Compound  Space group  Case  Method  Density of states within about 0.2 eV of the Fermi level [states/eV per atom]  Mean Fermi velocity [10⁵ m/s]
ScHgZnAl  F-43m, No. 216  lattice fixed to that of ScAgZnAl  TM  0.276  4.810